Computed values

clean molybdenum (110) surface, reaction WCl5 → WCl4* + Cl*, 1.12 nm² periodic slab, gas held at 10 Pa by transition-state theory on r2SCAN+rVV10 (remark: this method missed its lab check on sticking probabilities; a lower path may exist; a structure isn't fully relaxed; with estimated vibrations) → log10 of the frequency factor for reaction of the adsorbed molecule in s⁻¹ at 250 °C 12.2, log10 of the forward rate constant from the adsorbed state (s⁻¹) at 250 °C 11.5
methylated amorphous SiO2 (a model of SiOCH), with 2.8 Si-CH3 and 1.4 OH per nm², carrying the product of O-H* + Mo(cht)(CO)3 → O-Mo(CO)3(cht·H)*, reaction Mo(CO)3(cht·H)* + H2 → Mo(CO)2(cht·H)(H2)* + CO, supercell area of 1.45 nm² by r2SCAN+rVV10 (remark: one patch of a glass that a learned potential made; the precursor's own reaction is doubtful; the slab may have a lower form) → interatomic distance across the newly formed Mo–H bond in the relaxed product 1.99 angstrom
Si(100)-(2×1), with one H on each dimer atom, carrying the product of Ru(PhEt)(Et-chd) → Ru(PhEt)* + Et-chd, reaction RuH(PhEt)* + H2 → RuH2(PhEt·H)*, 1.18 nm² periodic slab, gas held at 10 Pa by transition-state theory on r2SCAN+rVV10 (remark: not checked against measurements; a lower path may exist; the precursor's own reaction is doubtful; with estimated vibrations) → log10 of the frequency factor for reaction of the adsorbed molecule in s⁻¹ at 250 °C 12.1, log10 of the forward rate constant from the adsorbed state (s⁻¹) at 250 °C 1.2
bare Ru(0001), reaction [C5H14NSi]* + TiBr4 → Br* + [C5H14NSi]TiBr3* at a full inhibitor layer of (dimethylamino)trimethylsilane (bound by SiMe3(NMe2) → SiC5H14N* + ½ H2; 1.9 per nm²), 1.57 nm² cell, gas at 10 Pa by transition-state theory on optB88-vdW//r2SCAN+rVV10 (remark: not checked against measurements; from a constrained structure, not a true saddle; the adsorbed precursor is ionized, so this holds only at about one per cell; the product can fall back, so it assumes a further step that takes 1 s; the rate leaves out the wait in a deeper state, so may be far too fast; the top may be a constrained point on the way into the layer; with estimated vibrations) → log10 of the net turnover frequency in s⁻¹ at 250 °C, neglecting competing reactions -5.2, log10 of the net turnover frequency in s⁻¹ at 400 °C, neglecting competing reactions -7.0, log10 of the net turnover frequency in s⁻¹ at 550 °C, neglecting competing reactions -8.1
clean tungsten (110) surface, reaction C2H3O2* → C2H3O* + O* at a full inhibitor layer of acetic acid (bound by AcOH → C2H3O2* + ½ H2; 7.4 per nm²), supercell area of 1.48 nm² by transition-state theory on rev-vdW-DF2//r2SCAN+rVV10 (remark: r2SCAN+rVV10 missed its lab check on layers' densities and losses; faster ways of decomposing weren't searched; the loss may only thin the layer; the product can fall back, so it assumes a further step that takes 1 s; the products may lie far above their lowest places; with estimated vibrations) → log10 of the net turnover frequency in s⁻¹ at 150 °C, neglecting competing reactions -22.2, log10 of the net turnover frequency in s⁻¹ at 250 °C, neglecting competing reactions -18.0, log10 of the net turnover frequency in s⁻¹ at 350 °C, neglecting competing reactions -15.2, log10 of the net turnover frequency in s⁻¹ at 450 °C, neglecting competing reactions -13.1
disordered RuO2 layer on Ru(0001), with 3.8 OH per nm² (a model of ruthenium's native oxide), 3-hexyne adsorbed, 1.57 nm² cell by rev-vdW-DF2//r2SCAN+rVV10 (remark: not checked against measurements; its electronic state is in doubt; one patch of a glass that a learned potential made) → molecular adsorption energy, E(surface + molecule) − E(surface) − E(molecule) -1.00 eV
native oxide of Co metal (wurtzite CoO(0001) model, 5.7 bridging OH groups per nm²), reaction [C4H9O3P]H* + Ru(EtCp)2 → [C4H9O3P]Ru(EtCp)* + EtCpH (Ru(EtCp)2 = bis(ethylcyclopentadienyl)ruthenium) at a full inhibitor layer of butylphosphonic acid (bound by BuPO3H2 → PC4H10O3* + H*; 2.8 per nm²), supercell area of 1.40 nm² by r2SCAN+rVV10 (remark: an unconfirmed saddle) → length of the reacting H–C bond in the transition-state structure 1.39 angstrom, length of the reacting Ru–O bond in the transition-state structure 2.25 angstrom, length of the reacting O–H bond in the transition-state structure 1.22 angstrom, minimum reacting Ru-C separation at the transition state among 5 2.15 angstrom, longest reacting Ru–C bond distance in the transition-state structure, of 5 2.94 angstrom
bare Cu(111), reaction CoCp(CO)2 → C7H4CoO2* + H* (by C-H scission; CoCp(CO)2 = dicarbonyl(cyclopentadienyl)cobalt), 0.88 nm² cell by r2SCAN+rVV10 → Bader charge of the reacting C atom at the transition state -0.30 e, Bader charge of the reacting H atom at the transition state -0.06 e
bare (100) face of TiN, Mo(CO)6 adsorbed on a full inhibitor layer of butyltrihydroxysilane (bound by Si(nBu)(OH)3 → SiC4H11O3* + ½ H2; 5.6 per nm²), supercell area of 1.78 nm² by optB88-vdW//r2SCAN+rVV10 (remark: not checked against measurements) → molecular adsorption energy, E(surface + molecule) − E(surface) − E(molecule) -0.43 eV
bare amorphous HfO2, methoxo(methyl)bis(methylcyclopentadienyl)hafnium adsorbed, 1.19 nm² cell, gas at 10 Pa by transition-state theory on ωB97M-V//r2SCAN+rVV10 (remark: not checked against measurements; crowded by its periodic images; one patch of a glass that a learned potential made; the adsorbed molecule has a nearly broken bond) → common logarithm of the fraction of sites occupied by the intact molecule at equilibrium at 250 °C, disregarding reactions 0.0
amorphous Si3N4 with 4.3 NH2 and 4.3 NH per nm², carrying the product of CoCp(CO)2 → Co(C5H5)(CO)* + CO, H2 adsorbed, supercell area of 1.16 nm² by HSE06-D3(BJ)//r2SCAN+rVV10 (remark: not checked against measurements; one patch of a glass that a learned potential made; the precursor's own reaction is doubtful; the slab has a lower form) → molecular adsorption energy, E(surface + molecule) − E(surface) − E(molecule) -0.13 eV
amorphous Al2O3 with 7.2 OH per nm², reaction [C8H19O3P]* + Mo(CO)6 → [C8H19O3P]Mo(CO)5* + CO at a full inhibitor layer of octylphosphonic acid (bound by OctPO3H2 → OctPO3H2*; 4.5 per nm²), 1.11 nm² cell, gas at 10 Pa by transition-state theory on HSE06-D3(BJ)//r2SCAN+rVV10 (remark: not checked against measurements; from a constrained structure, not a true saddle; one patch of a glass that a learned potential made; the final products' energy is unknown; the reference layer relaxed to a lower form; the slab has a lower form; with estimated vibrations) → log10 of the net turnover frequency in s⁻¹ at 150 °C, neglecting competing reactions -61.9, log10 of the net turnover frequency in s⁻¹ at 250 °C, neglecting competing reactions -50.1, log10 of the net turnover frequency in s⁻¹ at 350 °C, neglecting competing reactions -42.1
bare Co(0001), reaction C4H7O* + H2O → butanal + OH* at a full inhibitor layer of butanal (bound by butanal → C4H7O* + ½ H2; 6.1 per nm²), 1.47 nm² cell, gas at 10 Pa by transition-state theory on r2SCAN+rVV10 (remark: this method missed its lab check on layers' densities and losses; a higher saddle may lie on the way; other bonds change too) → log10 of the net turnover frequency in s⁻¹ at 150 °C, neglecting competing reactions -13.5, log10 of the net turnover frequency in s⁻¹ at 250 °C, neglecting competing reactions -10.9, log10 of the net turnover frequency in s⁻¹ at 350 °C, neglecting competing reactions -9.0, log10 of the net turnover frequency in s⁻¹ at 450 °C, neglecting competing reactions -7.7
clean distorted cubic-phase TaN(100), reaction Hf(NMe2)4 → C8H23HfN4* + H* (by C-H scission, on the surface's metal atoms; Hf(NMe2)4 = tetrakis(dimethylamido)hafnium) at a full inhibitor layer of aniline (bound by aniline → C6H6N* + ½ H2; 3.9 per nm²), less one molecule per cell,, 1.54 nm² periodic slab, gas held at 10 Pa by transition-state theory on optB88-vdW//r2SCAN+rVV10 (remark: not checked against measurements; from a constrained structure, not a true saddle; its electronic state is in doubt; the ideal slab's distortion is peculiar to this cell; with estimated vibrations) → log10 of the net turnover frequency in s⁻¹ at 150 °C, neglecting competing reactions -8.7, log10 of the net turnover frequency in s⁻¹ at 250 °C, neglecting competing reactions -8.7, log10 of the net turnover frequency in s⁻¹ at 350 °C, neglecting competing reactions -8.7
AlN(0001), with NH2 on three in four of the top Al atoms and NH3 on the rest, carrying the product of N-H* + MoO2(acac)2 → N-MoO(OH)(acac)2*, reaction MoO(OH)(acac)2* + H2 → MoHO(OH)(acac)* + Hacac, 1.00 nm² periodic slab, gas held at 10 Pa by transition-state theory on r2SCAN+rVV10 (remark: not checked against measurements; an unconfirmed saddle; the adsorbed and transition states count from slightly different forms of the surface; the polar slab has an unscreened field; the precursor's own reaction is doubtful; the saddle covers only part of the step; with estimated vibrations) → log10 of the net turnover frequency in s⁻¹ at 150 °C, neglecting competing reactions -8.1, log10 of the net turnover frequency in s⁻¹ at 250 °C, neglecting competing reactions -5.8, log10 of the net turnover frequency in s⁻¹ at 350 °C, neglecting competing reactions -4.2, log10 of the net turnover frequency in s⁻¹ at 450 °C, neglecting competing reactions -3.0
a-WO₃ with 4.1 OH/nm² (W native oxide model), reaction O-H* + MoO2Cl2 → O-MoO2Cl* + HCl at a full inhibitor layer of butylphosphonic acid (bound by BuPO3H2 + OH* → PC4H10O3* + H2O; 1.4 per nm²), less one molecule per cell,, supercell area of 1.46 nm² by rev-vdW-DF2//r2SCAN+rVV10 (remark: not checked against measurements; a lower path may exist; from a constrained structure, not a true saddle; one patch of a glass that a learned potential made; the constraint may raise the top) → transition-state energy relative to the separated reactants 0.07 eV, surface reaction barrier starting from the adsorbed state 0.78 eV, shift of the transition-state energy by the inhibitor, inhibited less uninhibited surface, each at its best site 0.18 eV
clean iridium (111) surface, inhibitor layer of butanethiol (bound by BuSH → C4H9S* + ½ H2), supercell area of 1.59 nm² by rev-vdW-DF2//r2SCAN+rVV10 (remark: r2SCAN+rVV10 missed its lab check on layers' densities and losses) → areal density at saturation (limit: no sites left, or further molecules bound more than 1.9 eV less strongly than the first) 6.3 molecules per nm²
Ge(100)-(2×1), with one H on each dimer atom, reaction MoOCl4 → MoOCl3* + Cl*, 1.28 nm² cell, gas at 10 Pa by transition-state theory on r2SCAN+rVV10 (remark: this method missed its lab check on sticking probabilities; an electron probably moves on adsorption; the product can fall back, so it assumes a further step that takes 1 s; the saddle may be that of another motion; with estimated vibrations) → log10 of the net turnover frequency in s⁻¹ at 150 °C, neglecting competing reactions -12.5, log10 of the net turnover frequency in s⁻¹ at 250 °C, neglecting competing reactions -12.6, log10 of the net turnover frequency in s⁻¹ at 350 °C, neglecting competing reactions -12.6, log10 of the net turnover frequency in s⁻¹ at 450 °C, neglecting competing reactions -12.7
Co(0001), with a full layer of H in fcc hollows versus methylated amorphous SiO2 (a model of SiOCH), with 2.8 Si-CH3 and 1.4 OH per nm², initial uptake of bis(ethylcyclopentadienyl)ruthenium with no inhibitor, precursor partial pressure 10 Pa by transition-state theory on rev-vdW-DF2//r2SCAN+rVV10 (no better than guessing on published processes) (remark: this method missed its lab check on sticking probabilities; first steps on ideal surfaces, not a film's selectivity; one patch of a glass that a learned potential made; the slab may have a lower form; this approach missed its lab check on selectivity; uptake on H-covered Co may be too high; uptake on SiOCH may be too high) → uptake-rate ratio, H-covered Co over SiOCH, as log10, at 250 °C 2.4, uptake-rate ratio, H-covered Co over SiOCH, as log10, at 350 °C 1.4
clean platinum (111) surface, reaction Ru(tmm)(CO)3 → Ru(tmm)(CO)2* + CO* (Ru(tmm)(CO)3 = tricarbonyl(trimethylenemethane)ruthenium) at a full inhibitor layer of 3-hexyne (bound by hexyne → C6H9* + ½ H2; 3.0 per nm²), supercell area of 1.67 nm² by r2SCAN+rVV10 (remark: a surface atom is drawn up, over an unknown barrier; an unconfirmed saddle; the inhibitors move aside, over an unknown barrier) → length of the reacting Ru–C bond in the transition-state structure 3.18 angstrom, length of the reacting Ru–Pt bond in the transition-state structure 2.81 angstrom, length of the reacting C–Pt bond in the transition-state structure 2.53 angstrom